Calculated properties

Within DFT (r2SCAN), orthorhombic Hf3TiIn (space group Cmcm, no. 63) is found to have an optical reflectivity R at 450 nm of 51 %, an optical reflectivity R at 550 nm of 55 %, an optical reflectivity R at 633 nm of 58 % and an optical reflectivity R at 650 nm of 58 %. Within DFT (r2SCAN), orthorhombic MgPd2As (space group Cmcm, no. 63) is found to have an optical reflectivity R at 450 nm of 44 %, an optical reflectivity R at 550 nm of 49 %, an optical reflectivity R at 633 nm of 55 % and an optical reflectivity R at 650 nm of 56 %. cubic NbWCrMn (space group F-43m, no. 216) was studied in DFT (r2SCAN), where its optical reflectivity R at 450 nm equals 61 %, its optical reflectivity R at 550 nm equals 62 %, its optical reflectivity R at 633 nm equals 65 % and its optical reflectivity R at 650 nm equals 66 %. rhombohedral Ta4C3 (space group R3m, no. 160) was studied in DFT (r2SCAN), where its optical reflectivity R at 450 nm equals 48 %, its optical reflectivity R at 550 nm equals 53 %, its optical reflectivity R at 633 nm equals 59 % and its optical reflectivity R at 650 nm equals 59 %. Within DFT (r2SCAN), Au3Ge (space group Pmm2) is found to have an optical reflectivity R at 450 nm of 60 %, an optical reflectivity R at 550 nm of 69 %, an optical reflectivity R at 633 nm of 72 % and an optical reflectivity R at 650 nm of 72 %. Within DFT (r2SCAN), hexagonal ZnHf3N2 (space group P63/mmc, no. 194) is found to have an optical reflectivity R at 450 nm of 55 %, an optical reflectivity R at 550 nm of 52 %, an optical reflectivity R at 633 nm of 57 % and an optical reflectivity R at 650 nm of 58 %. IrPd2In4 (space group I4/mmm) was studied in DFT (r2SCAN), where its optical reflectivity R at 450 nm equals 45 %, its optical reflectivity R at 550 nm equals 43 %, its optical reflectivity R at 633 nm equals 42 % and its optical reflectivity R at 650 nm equals 43 %. Within DFT (r2SCAN), orthorhombic ordered Ta0.5Nb0.5Au (space group Pmma, no. 51) is found to have an optical reflectivity R at 450 nm of 56 %, an optical reflectivity R at 550 nm of 58 %, an optical reflectivity R at 633 nm of 57 % and an optical reflectivity R at 650 nm of 58 %. Within DFT (r2SCAN), Mg4Ga5 (space group C2/m) is found to have an optical reflectivity R at 450 nm of 79 %, an optical reflectivity R at 550 nm of 76 %, an optical reflectivity R at 633 nm of 74 % and an optical reflectivity R at 650 nm of 74 %. Within DFT (r2SCAN), monoclinic ordered Hf0.5Zr0.5Au3 (space group C2/m, no. 12) is found to have an optical reflectivity R at 450 nm of 38 %, an optical reflectivity R at 550 nm of 46 %, an optical reflectivity R at 633 nm of 54 % and an optical reflectivity R at 650 nm of 55 %. orthorhombic Pt3Ge2 (space group Cmcm, no. 63) was studied in DFT (r2SCAN), where its optical reflectivity R at 450 nm equals 49 %, its optical reflectivity R at 550 nm equals 52 %, its optical reflectivity R at 633 nm equals 57 % and its optical reflectivity R at 650 nm equals 57 %. Within DFT (r2SCAN), hexagonal Ba2Sr3Al5Sn (space group P-6m2, no. 187) is found to have an optical reflectivity R at 450 nm of 46 %, an optical reflectivity R at 550 nm of 53 %, an optical reflectivity R at 633 nm of 53 % and an optical reflectivity R at 650 nm of 52 %. Within DFT (r2SCAN), orthorhombic UPtGe (space group Imm2, no. 44) is found to have an optical reflectivity R at 450 nm of 49 %, an optical reflectivity R at 550 nm of 50 %, an optical reflectivity R at 633 nm of 51 % and an optical reflectivity R at 650 nm of 51 %. Within DFT (r2SCAN), orthorhombic Ag2Au3Zn6 (space group Cmmm, no. 65) is found to have an optical reflectivity R at 450 nm of 69 %, an optical reflectivity R at 550 nm of 74 %, an optical reflectivity R at 633 nm of 76 % and an optical reflectivity R at 650 nm of 76 %. Within DFT (r2SCAN), tetragonal La2Pt4Ga3As (space group P-4m2, no. 115) is found to have an optical reflectivity R at 450 nm of 43 %, an optical reflectivity R at 550 nm of 54 %, an optical reflectivity R at 633 nm of 53 % and an optical reflectivity R at 650 nm of 56 %. Within DFT (r2SCAN), Ba3Pd2Ag (space group R-3c) is found to have an optical reflectivity R at 450 nm of 33 %, an optical reflectivity R at 550 nm of 38 %, an optical reflectivity R at 633 nm of 42 % and an optical reflectivity R at 650 nm of 45 %. MgZr6Bi (space group Amm2) was studied in DFT (r2SCAN), where its optical reflectivity R at 450 nm equals 56 %, its optical reflectivity R at 550 nm equals 58 %, its optical reflectivity R at 633 nm equals 58 % and its optical reflectivity R at 650 nm equals 58 %. Within DFT (r2SCAN), tetragonal MgMnGe (space group P4/nmm, no. 129) is found to have an optical reflectivity R at 450 nm of 47 %, an optical reflectivity R at 550 nm of 51 %, an optical reflectivity R at 633 nm of 48 % and an optical reflectivity R at 650 nm of 48 %. Within DFT (r2SCAN), hexagonal Mg3Ir3CuGa2 (space group P-62m, no. 189) is found to have an optical reflectivity R at 450 nm of 45 %, an optical reflectivity R at 550 nm of 51 %, an optical reflectivity R at 633 nm of 56 % and an optical reflectivity R at 650 nm of 56 %. BaMgAuSn2 (space group I-4m2) was studied in DFT (r2SCAN), where its optical reflectivity R at 450 nm equals 49 %, its optical reflectivity R at 550 nm equals 50 %, its optical reflectivity R at 633 nm equals 45 % and its optical reflectivity R at 650 nm equals 44 %. Within DFT (r2SCAN), monoclinic ordered Hf0.75Zr0.25Si (space group Pm, no. 6) is found to have an optical reflectivity R at 450 nm of 43 %, an optical reflectivity R at 550 nm of 49 %, an optical reflectivity R at 633 nm of 53 % and an optical reflectivity R at 650 nm of 54 %. Within DFT (r2SCAN), orthorhombic CaIrCu (space group Imma, no. 74) is found to have an optical reflectivity R at 450 nm of 56 %, an optical reflectivity R at 550 nm of 55 %, an optical reflectivity R at 633 nm of 60 % and an optical reflectivity R at 650 nm of 60 %. Within DFT (r2SCAN), orthorhombic AuIn (space group Pnma, no. 62) is found to have an optical reflectivity R at 450 nm of 80 %, an optical reflectivity R at 550 nm of 79 %, an optical reflectivity R at 633 nm of 80 % and an optical reflectivity R at 650 nm of 80 %. tetragonal ZrTa (space group P4/nmm, no. 129) was studied in DFT (r2SCAN), where its optical reflectivity R at 450 nm equals 48 %, its optical reflectivity R at 550 nm equals 52 %, its optical reflectivity R at 633 nm equals 64 % and its optical reflectivity R at 650 nm equals 66 %. Within DFT (r2SCAN), tetragonal Sr2Ni4Ga3Sn (space group P-4m2, no. 115) is found to have an optical reflectivity R at 450 nm of 48 %, an optical reflectivity R at 550 nm of 60 %, an optical reflectivity R at 633 nm of 64 % and an optical reflectivity R at 650 nm of 65 %. Within DFT (r2SCAN), orthorhombic Nb8Ge (space group Fmmm, no. 69) is found to have an optical reflectivity R at 450 nm of 53 %, an optical reflectivity R at 550 nm of 58 %, an optical reflectivity R at 633 nm of 64 % and an optical reflectivity R at 650 nm of 65 %. trigonal Y2Ni12P7 (space group P-3, no. 147) was studied in DFT (r2SCAN), where its optical reflectivity R at 450 nm equals 43 %, its optical reflectivity R at 550 nm equals 46 %, its optical reflectivity R at 633 nm equals 51 % and its optical reflectivity R at 650 nm equals 52 %. cubic YNi4Au (space group F-43m, no. 216) was studied in DFT (r2SCAN), where its optical reflectivity R at 450 nm equals 57 %, its optical reflectivity R at 550 nm equals 65 %, its optical reflectivity R at 633 nm equals 66 % and its optical reflectivity R at 650 nm equals 66 %. Li2NiSi3 (space group P63/mmc) was studied in DFT (r2SCAN), where its optical reflectivity R at 450 nm equals 58 %, its optical reflectivity R at 550 nm equals 59 %, its optical reflectivity R at 633 nm equals 61 % and its optical reflectivity R at 650 nm equals 60 %. Within DFT (r2SCAN), hexagonal Ca2Au3Ga6 (space group P-62m, no. 189) is found to have an optical reflectivity R at 450 nm of 56 %, an optical reflectivity R at 550 nm of 57 %, an optical reflectivity R at 633 nm of 62 % and an optical reflectivity R at 650 nm of 62 %. SrCuP2 (space group Fmm2) was studied in DFT (r2SCAN), where its optical reflectivity R at 450 nm equals 31 %, its optical reflectivity R at 550 nm equals 35 %, its optical reflectivity R at 633 nm equals 35 % and its optical reflectivity R at 650 nm equals 34 %. rhombohedral ScPd4Al3 (space group R-3m, no. 166) was studied in DFT (r2SCAN), where its optical reflectivity R at 450 nm equals 45 %, its optical reflectivity R at 550 nm equals 50 %, its optical reflectivity R at 633 nm equals 51 % and its optical reflectivity R at 650 nm equals 51 %.